According to r2SCAN+rVV10, La2C3N6 (space group C2/m, #12) has a crystallographic density Dx of 4.06 g cm⁻³, a decomposition energy (negative if stable) of -321 meV/atom and a cohesion energy of 6.44 eV per atom.